Relaxed structures from a DFT study of CH2 adsorbed on Mo(110) precovered with 2.3 (Cp) per nm²

They can include metastable forms and reference structures, such as a clean host or a free molecule. Learned potentials proposed many of the starting structures, and made any amorphous part.

A slab (C21H22Mo100), relaxed in rev-vdW-DF2 with the first 50 atoms held:
143
Lattice="13.6343 0 0 -4.5448 12.8545 0 0 0 22.5" pbc="T T F"
Mo 0 0 6
Mo 2.727 0 6
Mo 5.454 0 6
Mo 8.181 0 6
Mo 10.907 0 6
Mo -0.909 2.571 6
Mo 1.818 2.571 6
Mo 4.545 2.571 6
Mo 7.272 2.571 6
Mo 9.998 2.571 6
Mo -1.818 5.142 6
Mo 0.909 5.142 6
Mo 3.636 5.142 6
Mo 6.363 5.142 6
Mo 9.089 5.142 6
Mo -2.727 7.713 6
Mo 0 7.713 6
Mo 2.727 7.713 6
Mo 5.454 7.713 6
Mo 8.181 7.713 6
Mo -3.636 10.284 6
Mo -0.909 10.284 6
Mo 1.818 10.284 6
Mo 4.545 10.284 6
Mo 7.272 10.284 6
Mo 0.909 1.286 8.226
Mo 3.636 1.286 8.226
Mo 6.363 1.286 8.226
Mo 9.089 1.286 8.226
Mo 11.816 1.286 8.226
Mo 0 3.856 8.226
Mo 2.727 3.856 8.226
Mo 5.454 3.856 8.226
Mo 8.181 3.856 8.226
Mo 10.907 3.856 8.226
Mo -0.909 6.427 8.226
Mo 1.818 6.427 8.226
Mo 4.545 6.427 8.226
Mo 7.272 6.427 8.226
Mo 9.999 6.427 8.226
Mo -1.818 8.998 8.226
Mo 0.909 8.998 8.226
Mo 3.636 8.998 8.226
Mo 6.363 8.998 8.226
Mo 9.089 8.998 8.226
Mo -2.727 11.569 8.226
Mo 0 11.569 8.226
Mo 2.727 11.569 8.226
Mo 5.454 11.569 8.226
Mo 8.181 11.569 8.226
Mo 5.438 0.028 10.443
Mo 4.55 2.596 10.421
Mo 10.014 2.58 10.442
Mo 6.374 5.121 10.431
Mo -1.822 5.166 10.441
Mo 2.716 7.732 10.446
Mo 8.165 7.701 10.443
Mo 10.879 7.705 10.431
Mo -0.901 10.278 10.448
Mo 3.63 12.835 10.449
Mo 10.889 0.009 10.456
Mo -0.89 2.584 10.463
Mo 1.844 2.562 10.464
Mo 7.291 2.553 10.459
Mo 0.907 5.137 10.456
Mo 9.086 5.136 10.459
Mo 3.62 5.164 10.454
Mo 0.009 7.702 10.472
Mo 5.44 7.712 10.471
Mo -3.618 10.278 10.453
Mo 1.826 10.287 10.469
Mo 4.563 10.275 10.452
Mo 7.291 10.271 10.46
Mo 9.07 12.842 10.457
Mo -1.832 12.851 10.507
Mo 5.496 3.838 12.538
Mo 5.467 11.531 12.544
Mo 8.152 11.573 12.532
Mo 6.323 1.281 12.552
Mo 2.687 3.773 12.618
Mo 10.89 3.836 12.611
Mo 0.017 3.879 12.576
Mo 4.528 6.33 12.567
Mo -0.938 6.437 12.562
Mo 7.293 6.441 12.618
Mo -1.773 8.992 12.577
Mo 0.026 11.561 12.6
Mo 2.707 11.565 12.564
Mo 0.815 1.217 12.684
Mo 9.063 1.238 12.703
Mo 11.767 1.306 12.691
Mo 8.22 3.821 12.673
Mo 1.833 6.434 12.724
Mo 9.983 6.471 12.653
Mo 6.369 8.945 12.69
Mo 3.64 9.006 12.692
Mo 9.122 9.041 12.676
Mo -2.678 11.593 12.682
Mo 3.72 1.333 12.755
Mo 0.917 8.976 12.752
C -1.138 10.426 14.088
C 1.355 2.827 14.517
H -0.21 10.967 14.516
C 2.87 2.645 14.621
C 11.035 2.681 14.643
C 9.812 3.562 14.648
C 3.412 6.882 14.643
C 7.128 7.631 14.644
C 10.54 1.284 14.75
C 8.645 2.648 14.75
C 8.346 6.744 14.653
C 9.518 7.649 14.744
C 7.63 9.023 14.741
C 1.793 0.528 14.806
C 3.104 1.197 14.845
C 0.741 1.52 14.838
C 1.287 7.799 14.814
C 3.609 8.345 14.794
C 2.252 8.917 14.786
C 9.106 1.295 14.944
H 4.207 6.168 14.936
C 2.015 6.537 14.898
C 9.064 9.007 14.919
H 0.884 3.715 14.972
H -1.611 10.087 15.03
H 7.676 2.966 15.147
H 10.484 7.33 15.146
H 7.029 9.842 15.149
H 11.141 0.469 15.164
H 3.477 3.348 15.206
H 0.29 7.906 15.245
H -2.896 12.384 15.233
H 11.886 2.998 15.255
H 9.842 4.456 15.278
H 8.315 5.853 15.286
H 6.274 7.328 15.255
H 2.038 9.864 15.286
H 8.536 0.506 15.428
H -0.179 1.417 15.413
H 9.639 9.801 15.392
H 3.897 0.846 15.511
H 1.682 5.684 15.489
H 4.377 8.749 15.459

A slab (C21H22Mo100), relaxed in rev-vdW-DF2 with the first 50 atoms held:
143
Lattice="13.6343 0 0 -4.5448 12.8545 0 0 0 22.5" pbc="T T F"
Mo 0 0 6
Mo 2.727 0 6
Mo 5.454 0 6
Mo 8.181 0 6
Mo 10.907 0 6
Mo -0.909 2.571 6
Mo 1.818 2.571 6
Mo 4.545 2.571 6
Mo 7.272 2.571 6
Mo 9.998 2.571 6
Mo -1.818 5.142 6
Mo 0.909 5.142 6
Mo 3.636 5.142 6
Mo 6.363 5.142 6
Mo 9.089 5.142 6
Mo -2.727 7.713 6
Mo 0 7.713 6
Mo 2.727 7.713 6
Mo 5.454 7.713 6
Mo 8.181 7.713 6
Mo -3.636 10.284 6
Mo -0.909 10.284 6
Mo 1.818 10.284 6
Mo 4.545 10.284 6
Mo 7.272 10.284 6
Mo 0.909 1.286 8.226
Mo 3.636 1.286 8.226
Mo 6.363 1.286 8.226
Mo 9.089 1.286 8.226
Mo 11.816 1.286 8.226
Mo 0 3.856 8.226
Mo 2.727 3.856 8.226
Mo 5.454 3.856 8.226
Mo 8.181 3.856 8.226
Mo 10.907 3.856 8.226
Mo -0.909 6.427 8.226
Mo 1.818 6.427 8.226
Mo 4.545 6.427 8.226
Mo 7.272 6.427 8.226
Mo 9.999 6.427 8.226
Mo -1.818 8.998 8.226
Mo 0.909 8.998 8.226
Mo 3.636 8.998 8.226
Mo 6.363 8.998 8.226
Mo 9.089 8.998 8.226
Mo -2.727 11.569 8.226
Mo 0 11.569 8.226
Mo 2.727 11.569 8.226
Mo 5.454 11.569 8.226
Mo 8.181 11.569 8.226
Mo 0.021 0.012 10.447
Mo 5.48 0.005 10.423
Mo 8.165 0.003 10.419
Mo 10.008 2.545 10.424
Mo 1.812 2.596 10.438
Mo 3.63 5.132 10.435
Mo 11.795 5.13 10.443
Mo -2.717 7.685 10.436
Mo -0.007 7.731 10.444
Mo 5.468 7.727 10.445
Mo 7.279 10.296 10.406
Mo 2.733 0.01 10.457
Mo 10.907 0.003 10.476
Mo -0.9 2.577 10.454
Mo 4.554 2.561 10.464
Mo 7.299 2.579 10.465
Mo 9.069 5.137 10.469
Mo 0.889 5.161 10.482
Mo 6.342 5.158 10.462
Mo 2.73 7.701 10.481
Mo 8.199 7.71 10.468
Mo -0.922 10.308 10.461
Mo 1.814 10.273 10.469
Mo 4.527 10.29 10.457
Mo 9.988 10.286 10.473
Mo 8.135 3.877 12.547
Mo 9.124 8.965 12.536
Mo 5.45 11.563 12.524
Mo 0.907 1.27 12.636
Mo 3.639 1.274 12.559
Mo 11.852 1.266 12.64
Mo 5.451 3.825 12.558
Mo 2.706 3.863 12.56
Mo 10.919 3.862 12.588
Mo 1.808 6.43 12.55
Mo -1.812 9.044 12.578
Mo 0.944 8.991 12.589
Mo 6.331 8.969 12.586
Mo 0.003 11.595 12.612
Mo 6.337 1.271 12.663
Mo 9.071 1.274 12.702
Mo -0.026 3.888 12.667
Mo 4.525 6.379 12.711
Mo 10.01 6.392 12.7
Mo -0.908 6.464 12.712
Mo 7.264 6.466 12.714
Mo 3.67 8.98 12.691
Mo 8.156 11.534 12.685
Mo 2.716 11.568 12.703
Mo -2.742 11.601 12.779
C -1.209 10.561 14.102
H -1.338 9.457 14.456
C 10.739 4.969 14.65
C 6.459 7.903 14.64
C 5.205 8.747 14.637
C 4.441 12.395 14.628
C 1.053 0.034 14.685
C 12.306 0.194 14.728
C -0.092 1.007 14.674
C 11.956 4.091 14.657
C 6.719 0.077 14.769
C 7.506 1.324 14.775
C -0.51 4.996 14.757
C 11.231 6.363 14.757
C 6.007 6.494 14.757
C 4.07 7.798 14.757
C 9.536 11.534 14.784
C 3.104 11.8 14.835
C 8.925 0.994 14.857
C -0.968 6.355 14.944
C 4.576 6.458 14.949
C 8.104 11.659 14.922
H 5.337 11.827 14.929
H 11.371 0.594 15.127
H -1.008 11.03 15.084
H 5.728 0.027 15.22
H 7.113 2.251 15.197
H 0.456 4.676 15.163
H 9.867 4.656 15.231
H 6.642 5.702 15.168
H 10.621 7.174 15.166
H 3.101 8.089 15.173
H 7.305 8.241 15.248
H -3.574 10.688 15.231
H 1.929 0.278 15.293
H -0.013 1.899 15.303
H 11.928 3.18 15.261
H 5.2 9.65 15.255
H 4.034 5.651 15.438
H -0.402 7.139 15.444
H 7.474 10.921 15.419
H 9.613 1.555 15.492
H 2.93 10.945 15.493

A slab (C21H22Mo100), relaxed in rev-vdW-DF2 with the first 50 atoms held:
143
Lattice="13.6343 0 0 -4.5448 12.8545 0 0 0 22.5" pbc="T T F"
Mo 0 0 6
Mo 2.727 0 6
Mo 5.454 0 6
Mo 8.181 0 6
Mo 10.907 0 6
Mo -0.909 2.571 6
Mo 1.818 2.571 6
Mo 4.545 2.571 6
Mo 7.272 2.571 6
Mo 9.998 2.571 6
Mo -1.818 5.142 6
Mo 0.909 5.142 6
Mo 3.636 5.142 6
Mo 6.363 5.142 6
Mo 9.089 5.142 6
Mo -2.727 7.713 6
Mo 0 7.713 6
Mo 2.727 7.713 6
Mo 5.454 7.713 6
Mo 8.181 7.713 6
Mo -3.636 10.284 6
Mo -0.909 10.284 6
Mo 1.818 10.284 6
Mo 4.545 10.284 6
Mo 7.272 10.284 6
Mo 0.909 1.286 8.226
Mo 3.636 1.286 8.226
Mo 6.363 1.286 8.226
Mo 9.089 1.286 8.226
Mo 11.816 1.286 8.226
Mo 0 3.856 8.226
Mo 2.727 3.856 8.226
Mo 5.454 3.856 8.226
Mo 8.181 3.856 8.226
Mo 10.907 3.856 8.226
Mo -0.909 6.427 8.226
Mo 1.818 6.427 8.226
Mo 4.545 6.427 8.226
Mo 7.272 6.427 8.226
Mo 9.999 6.427 8.226
Mo -1.818 8.998 8.226
Mo 0.909 8.998 8.226
Mo 3.636 8.998 8.226
Mo 6.363 8.998 8.226
Mo 9.089 8.998 8.226
Mo -2.727 11.569 8.226
Mo 0 11.569 8.226
Mo 2.727 11.569 8.226
Mo 5.454 11.569 8.226
Mo 8.181 11.569 8.226
Mo 0.025 0 10.437
Mo 5.47 0.009 10.418
Mo 9.998 2.559 10.406
Mo 3.635 5.129 10.439
Mo 11.802 5.126 10.442
Mo -0.003 7.727 10.44
Mo 5.475 7.725 10.444
Mo 10.915 7.683 10.434
Mo 1.815 10.259 10.448
Mo 7.268 10.313 10.428
Mo 3.625 12.843 10.43
Mo 2.727 0.009 10.465
Mo -0.887 2.567 10.456
Mo 1.819 2.585 10.454
Mo 4.56 2.557 10.47
Mo 7.293 2.572 10.469
Mo 9.068 5.143 10.466
Mo 0.895 5.155 10.478
Mo 6.344 5.159 10.462
Mo 2.735 7.695 10.485
Mo 8.199 7.719 10.47
Mo -0.919 10.304 10.453
Mo 4.541 10.277 10.452
Mo 9.981 10.289 10.476
Mo 6.366 12.852 10.478
Mo 11.815 1.285 12.531
Mo 8.141 3.888 12.547
Mo 1.81 6.424 12.549
Mo 9.127 8.979 12.541
Mo 3.668 1.262 12.572
Mo 5.464 3.827 12.558
Mo 2.73 3.866 12.561
Mo 10.934 3.881 12.579
Mo -1.813 9.027 12.565
Mo 0.953 9.001 12.592
Mo 6.349 8.994 12.591
Mo 0.023 11.59 12.606
Mo 2.743 11.581 12.597
Mo 5.418 11.587 12.647
Mo 6.355 1.235 12.696
Mo 0.939 1.296 12.7
Mo 9.107 1.31 12.68
Mo -0.032 3.864 12.688
Mo 4.537 6.392 12.723
Mo 10.015 6.396 12.699
Mo -0.896 6.467 12.698
Mo 7.27 6.47 12.712
Mo 3.66 8.959 12.672
Mo 8.198 11.588 12.721
Mo -2.709 11.571 12.77
C -1.133 10.483 14.078
H -1.286 9.392 14.45
C 12.715 0.461 14.645
C 12.039 4.089 14.64
C 10.797 4.943 14.642
C 6.522 7.879 14.643
C 5.298 8.754 14.65
C 2.512 12.752 14.643
C 7.593 1.275 14.745
C 3.695 11.831 14.662
C 4.893 12.699 14.734
C 0.41 1.079 14.821
C -0.45 5.022 14.754
C 11.26 6.346 14.751
C 6.035 6.482 14.76
C 4.135 7.839 14.758
C -3.966 11.554 14.822
C -3.186 12.812 14.794
H 11.808 1.023 14.92
C 9.028 1.221 14.917
C -0.94 6.371 14.934
C 8.25 11.874 14.89
C 4.602 6.485 14.956
H -0.922 10.973 15.048
H 7.012 2.104 15.158
H 12.036 3.18 15.247
H 9.942 4.613 15.242
H 0.517 4.724 15.173
H 6.648 5.675 15.171
H 10.632 7.145 15.161
H 3.169 8.155 15.166
H 7.387 8.197 15.234
H 5.829 12.344 15.171
H 1.625 12.473 15.218
H 2.331 0.035 15.282
H 5.323 9.657 15.266
H -3.575 10.641 15.272
H 3.64 10.94 15.293
H 9.613 1.987 15.427
H -0.389 7.169 15.429
H 0.566 1.941 15.475
H 4.041 5.697 15.454
H 7.545 11.292 15.486

A slab (C21H22Mo100), relaxed in rev-vdW-DF2 with the first 50 atoms held:
143
Lattice="13.6343 0 0 -4.5448 12.8545 0 0 0 22.5" pbc="T T F"
Mo 0 0 6
Mo 2.727 0 6
Mo 5.454 0 6
Mo 8.181 0 6
Mo 10.907 0 6
Mo -0.909 2.571 6
Mo 1.818 2.571 6
Mo 4.545 2.571 6
Mo 7.272 2.571 6
Mo 9.998 2.571 6
Mo -1.818 5.142 6
Mo 0.909 5.142 6
Mo 3.636 5.142 6
Mo 6.363 5.142 6
Mo 9.089 5.142 6
Mo -2.727 7.713 6
Mo 0 7.713 6
Mo 2.727 7.713 6
Mo 5.454 7.713 6
Mo 8.181 7.713 6
Mo -3.636 10.284 6
Mo -0.909 10.284 6
Mo 1.818 10.284 6
Mo 4.545 10.284 6
Mo 7.272 10.284 6
Mo 0.909 1.286 8.226
Mo 3.636 1.286 8.226
Mo 6.363 1.286 8.226
Mo 9.089 1.286 8.226
Mo 11.816 1.286 8.226
Mo 0 3.856 8.226
Mo 2.727 3.856 8.226
Mo 5.454 3.856 8.226
Mo 8.181 3.856 8.226
Mo 10.907 3.856 8.226
Mo -0.909 6.427 8.226
Mo 1.818 6.427 8.226
Mo 4.545 6.427 8.226
Mo 7.272 6.427 8.226
Mo 9.999 6.427 8.226
Mo -1.818 8.998 8.226
Mo 0.909 8.998 8.226
Mo 3.636 8.998 8.226
Mo 6.363 8.998 8.226
Mo 9.089 8.998 8.226
Mo -2.727 11.569 8.226
Mo 0 11.569 8.226
Mo 2.727 11.569 8.226
Mo 5.454 11.569 8.226
Mo 8.181 11.569 8.226
Mo 5.44 0.03 10.438
Mo 4.55 2.596 10.418
Mo 10.015 2.584 10.442
Mo 6.375 5.121 10.43
Mo -1.821 5.171 10.445
Mo 2.721 7.731 10.45
Mo 8.166 7.703 10.444
Mo 10.881 7.715 10.44
Mo -0.888 10.284 10.447
Mo 3.629 12.838 10.449
Mo 2.715 0.001 10.507
Mo 10.887 0.011 10.454
Mo -0.89 2.586 10.462
Mo 1.843 2.567 10.463
Mo 7.296 2.558 10.457
Mo 0.91 5.141 10.458
Mo 9.089 5.142 10.459
Mo 3.62 5.163 10.454
Mo 0.015 7.703 10.47
Mo 5.441 7.714 10.47
Mo -3.617 10.284 10.452
Mo 1.825 10.291 10.472
Mo 4.561 10.276 10.453
Mo 7.29 10.271 10.46
Mo 9.072 12.843 10.454
Mo 6.316 1.267 12.548
Mo 5.492 3.835 12.534
Mo 5.471 11.534 12.543
Mo 8.143 11.574 12.53
Mo 2.691 3.771 12.618
Mo 10.89 3.842 12.613
Mo 0.016 3.88 12.58
Mo 4.528 6.332 12.566
Mo -0.931 6.439 12.555
Mo 7.287 6.44 12.614
Mo -1.778 9.023 12.563
Mo 0.02 11.582 12.625
Mo 2.709 11.566 12.566
Mo 0.809 1.221 12.688
Mo 9.06 1.241 12.705
Mo 11.763 1.313 12.694
Mo 8.218 3.82 12.672
Mo 1.833 6.437 12.727
Mo 9.977 6.471 12.653
Mo 6.371 8.948 12.693
Mo 3.642 9.007 12.697
Mo 9.123 9.035 12.688
Mo -2.705 11.638 12.655
Mo 3.712 1.324 12.764
Mo 0.911 9.01 12.779
C -0.645 10.149 14.104
C 1.336 2.794 14.523
H -1.602 9.59 14.459
C 2.85 2.621 14.627
C 11.037 2.688 14.647
C 9.815 3.569 14.649
C 3.433 6.87 14.641
C 7.097 7.629 14.649
C 8.647 2.654 14.748
C 8.295 6.721 14.665
C 9.483 7.603 14.747
C 1.78 0.495 14.784
C 3.091 1.171 14.847
C 10.543 1.291 14.754
C 0.722 1.486 14.841
C 1.303 7.775 14.826
C 3.623 8.333 14.796
C 2.263 8.9 14.794
C 7.622 9.012 14.75
C 9.109 1.301 14.944
H 4.23 6.156 14.926
C 2.039 6.519 14.899
C 9.056 8.97 14.928
H 0.859 3.686 14.968
H 7.678 2.97 15.146
H 10.448 7.265 15.139
H -0.267 10.492 15.087
H 11.145 0.477 15.169
H 3.451 3.324 15.218
H 6.23 7.34 15.248
H 7.036 9.839 15.161
H -2.905 12.349 15.215
H 11.889 3.005 15.256
H 9.842 4.462 15.28
H 8.249 5.826 15.291
H 0.312 7.871 15.272
H 2.048 9.84 15.306
H 8.539 0.512 15.43
H -0.19 1.379 15.428
H 9.644 9.747 15.414
H 3.869 0.826 15.534
H 1.71 5.658 15.481
H 4.389 8.74 15.462
